Q: What does rev-vdW-DF2 give for HfH(cyclo[CCHCHCHCH]) adsorbed on Hf/N-terminated HfN(100) (remark: this method missed its lab check)?
A: The formation energy E_f with respect to solid hafnium and gaseous CH4 and H2 is 4.20 eV.

Task: estimate the RPBE//rev-vdW-DF2 result for Al(CH3)Br on aluminum-terminated D0₂₃-structured ZrAl3(110) (remark: the same calculation in rev-vdW-DF2 missed its lab check).
Answer: formation energy taking Al(s), HBr(g), CH4(g) and H2(g) as the reference states -1.13 eV

Task: estimate the optB88-vdW//rev-vdW-DF2 result for CHCHNH2 on Al-terminated NiAl(100) (remark: the same calculation in rev-vdW-DF2 missed its lab check).
Answer: formation energy referenced to gas-phase CH4, NH3 and H2 0.41 eV

Q: What does HISS give for Ga on Si's site near the interface of SiO2 on the polar faces of Al0.25Ga0.75N (2.3 Å into the amorphous SiO2 from interface 1, the metal face, (0001), of Al0.25Ga0.75N against SiO2, at a site bonded to 4 O, Fermi level at the VBM of Al0.25Ga0.75N, against α-Ga and Si) (remark: one site in one model; not converged with the cell's size; a hybrid's energy for a metal is a doubtful reference; not checked against measurements)?
A: The ΔEf, charge state +1 is 4.78 eV.

Q: What does RPBE//rev-vdW-DF2 give for COOH on Ir(211) with 1.8 preadsorbed CH2CHCH2 per nm² (surface cell area 1.09 nm²) (remark: the same calculation in rev-vdW-DF2 missed its lab check on clean surfaces)?
A: The formation energy referenced to gas-phase H2O, CH4 and H2 is 1.53 eV and the change in adsorbate binding energy from the clean surface (positive = weakened, negative = strengthened) is 0.20 eV.

Task: estimate the RPBE//rev-vdW-DF2 result for Rh(100) with adsorbed CF3C(O)CC(CF3)O (remark: the same calculation in rev-vdW-DF2 missed its lab check).
Answer: formation energy with H2O(g), CH4(g), HF(g) and H2(g) as reference species 11.52 eV

Task: estimate the optB88-vdW//rev-vdW-DF2 result for SiH3SiHSiH3 adsorbed at 1.3 iPr-amd nm⁻² precoverage on the Si-terminated CoSi2(111) surface (1.49 nm² cell, iPr-amd: N,N'-diisopropylacetamidinate) (remark: the same calculation in rev-vdW-DF2 missed its lab check on clean surfaces; an adsorbed state may be short-lived).
Answer: E_f (vs. SiH4(g), H2(g)) -0.75 eV

Task: estimate the HSE result for silver interstitial near the heterointerface of an amorphous Al2O3 film on amorphous InGaZn4O7 (0.1 Å into the amorphous InGaZn4O7 from interface 1, bonded to 4 O at charge +3, bonded to 4 O + 1 Zn at charge +1, Fermi level at the VBM of amorphous InGaZn4O7, against fcc Ag) (remark: one site in one model; includes a wider rearrangement of the stack; the defect moves or rebonds away from this site; a hybrid's energy for a metal is a doubtful reference; not checked against measurements).
Answer: ΔEf, charge state +1 -0.31 eV

Q: What does rev-vdW-DF2 give for atomic H coadsorbed with 12.6 preadsorbed NH per nm² on Mo(321) (surface cell area 1.11 nm²) (remark: this method missed its lab check on clean surfaces)?
A: The energy of formation from H2(g) is -0.68 eV and the change in adsorbate binding energy from the clean surface (positive = weakened, negative = strengthened) is 0.08 eV.

Q: What does r²SCAN+rVV10//rev-vdW-DF2 give for CH3C(CH3)NCCH3 on Al-terminated Ni2Al3(10-11) (remark: the same calculation in rev-vdW-DF2 missed its lab check)?
A: The formation energy referenced to gas-phase CH4, NH3 and H2 is 4.20 eV.

Q: What does DD-PBE0 give for interstitial O in non-crystalline In-Zn oxide of metal ratio In:Zn = 2:1 (at a site where it rests at charge 0 as a peroxide ion, with O bonded to In at 2.26 Å, In at 2.31 Å, In at 2.34 Å, and O bonded to In at 2.22 Å, In at 2.33 Å, Zn at 2.47 Å, Fermi level at the conduction band minimum, against ½O2) (remark: a learned potential made the glass; not checked against measurements, and a related check on crystals missed; one site in one model; includes a lasting rearrangement of the glass)?
A: The ΔEf (charge -2) is -1.36 eV.

Task: estimate the HISS result for interstitial Si near the interface of SiO2 on Si3N4 (1.8 Å into the amorphous SiO2 from interface 1, bonded to 1 N + 2 O + 1 Si at charge +2, bonded to 2 O + 2 Si at charge 0, Fermi level at the VBM of amorphous Si3N4, against Si) (remark: one site in one model; includes a wider rearrangement of the stack; the defect moves or rebonds away from this site; not converged with the cell's size; not checked against measurements).
Answer: ΔEf, charge state +2 -2.22 eV